Computed values

When the (010) surface of SnGeSb₂Te₅ [Cm] (film thickness 9.2 Å) is calculated with PBEsol, the surface energy is 0.3 J m⁻².
When the (10-11) surface of SrAl2Si2 [P-3m1] (6.5 Å film) is calculated with PBEsol (remark: doubtful: it includes the strain energy of another functional's geometry), the surface energy is 1.0 J m⁻².
We ran PBE on the (112̄0) surface of MoGeC₂ [P3m1] (film thickness 6.4 Å) (remark: doubtful: it includes the strain energy of another functional's geometry) and found that its surface energy is 1.8 J m⁻².
When the (001) surface of trirutile-type lithium hexafluorotitanate (film thickness 13.6 Å) is calculated with SevenNet-l3i5 (machine-learned potential), the surface energy is 0.2 J m⁻².
When the (010) surface of In₂Ga₂P₃Bi [Cm] (film thickness 8.2 Å) is calculated with MACE-MPA-0 (machine-learned potential), the surface energy is 0.4 J m⁻².
We ran PBE on the (112̄0) surface of BiAs (bismuth arsenide) [R3m] (film thickness 4.2 Å) (remark: doubtful: it includes the strain energy of another functional's geometry) and found that its surface energy is 0.2 J m⁻².
When the (001) surface of tantalum tungsten silicide TaW₂Si₆ [Fmmm] (film thickness 6.9 Å) is calculated with PET-OMat-S (machine-learned potential), the surface energy is 2.0 J m⁻².
We ran PBEsol on the (010) surface of Ti₂SO [Imm2] (film thickness 9.2 Å) and found that its surface energy is 1.9 J m⁻².
We ran LDA on the (001) surface of tetragonal germania (film thickness 7.2 Å) (remark: doubtful: it includes the strain energy of another functional's geometry) and found that its surface energy is 2.7 J m⁻².
When the (001) surface of titanium niobium nitride Ti₂NbN₃ [I4/mmm] (film thickness 6.5 Å) is calculated with PET-OMat-S (machine-learned potential), the surface energy is 1.1 J m⁻².
We ran LDA on the (010) surface of Ti₂SiGe [C2/m] (film thickness 9.1 Å) (remark: doubtful: it includes the strain energy of another functional's geometry) and found that its surface energy is 2.0 J m⁻².
When the (10-10) surface of hcp Al [P63/mmc] (9.8 Å film) is calculated with PBE, the surface energy is 0.8 J m⁻². When Al (Fm-3m) is measured, the mean surface energy is 1.14 J/m² (in ultra high vacuum or helium).
We ran LDA on the (100) surface of alpha-ZrSi [Pnma] (10.4 Å film) (remark: doubtful: it includes the strain energy of another functional's geometry) and found that its surface energy is 2.7 J m⁻².
When the (010) surface of NbWO4 [Cmmm] (14.1 Å film) is calculated with LDA (remark: doubtful: it includes the strain energy of another functional's geometry), the surface energy is 1.5 J m⁻².
When the (001) surface of RbF (rubidium fluoride) [Fm3̄m] (film thickness 10.9 Å) is calculated with SevenNet-0 (machine-learned potential), the surface energy is 0.1 J m⁻².
We ran PBEsol on the (010) surface of ZrP₂ (zirconium diphosphide) [Pnma] (film thickness 5.2 Å) and found that its surface energy is 1.5 J m⁻².
We ran PBEsol on the (010) surface of SrCaPt2Cd [Imm2] (11.7 Å film) and found that its surface energy is 1.0 J m⁻².
When the (001) surface of RuO2 [P42/mnm] (4.6 Å film) is calculated with optB88-vdW, the surface energy is 2.3 J m⁻².
When the (010) surface of oP10-iron tetraboride (film thickness 5.3 Å) is calculated with MACE-MPA-0 (machine-learned potential), the surface energy is 3.3 J m⁻².
When the (100) surface of barium strontium titanium oxide BaSrTiO₄ [I4mm] (film thickness 3.9 Å) is calculated with PBEsol, the surface energy is 0.7 J m⁻².
When the (110) surface of molybdenum cobalt silicide MoCoSi [F4̄3m] (film thickness 7.8 Å) is calculated with SevenNet-0 (machine-learned potential), the surface energy is 1.6 J m⁻².
We ran PBEsol on the (100) surface of Ga₃N₂As [Imm2] (film thickness 6.9 Å) and found that its surface energy is 0.8 J m⁻².
We ran r2SCAN on the (010) surface of Pt2GeSi [Pmc21] (11.9 Å film) (remark: doubtful: it includes the strain energy of another functional's geometry) and found that its surface energy is 1.8 J m⁻².
We ran PBE on the (101̄0) surface of tantalum niobium nitride Ta₂NbN₃ [P6̄2m] (film thickness 4.5 Å) (remark: doubtful: it includes the strain energy of another functional's geometry) and found that its surface energy is 3.4 J m⁻².
We ran r2SCAN on the (110) surface of Ni₂GeSi [Pmm2] (film thickness 6.9 Å) (remark: doubtful: it includes the strain energy of another functional's geometry) and found that its surface energy is 0.9 J m⁻².
We ran EAM (force field) on the (010) surface of Fe-Co compound Fe₂Co [Fmmm] (film thickness 4.0 Å) and found that its surface energy is 1.7 J m⁻².
When the (110) surface of AgPAsI [Pmm2] (film thickness 8.2 Å) is calculated with r2SCAN (remark: doubtful: it includes the strain energy of another functional's geometry), the surface energy is -0.1 J m⁻².
When the (100) surface of Si2CGe [Pmn21] (9.9 Å film) is calculated with PET-MAD-S 1.6 (machine-learned potential), the surface energy is 0.6 J m⁻².
We ran PBEsol on the (010) surface of FeB-type titanium monosilicide [Pnma] (film thickness 7.3 Å) (remark: doubtful: it includes the strain energy of another functional's geometry) and found that its surface energy is 2.2 J m⁻².
We ran r2SCAN on the (110) surface of Na-Bi compound NaBi [P4/mmm] (film thickness 9.6 Å) (remark: doubtful) and found that its surface energy is 0.3 J m⁻².
When the (112̄0) surface of Hg₃S₂Te [P3m1] (film thickness 4.4 Å) is calculated with PBE+D3(BJ) (remark: doubtful: it includes the strain energy of another functional's geometry), the surface energy is 0.2 J m⁻².
We ran PBEsol on the (001) surface of Pd4S [P-421c] (8.3 Å film) and found that its surface energy is 1.6 J m⁻².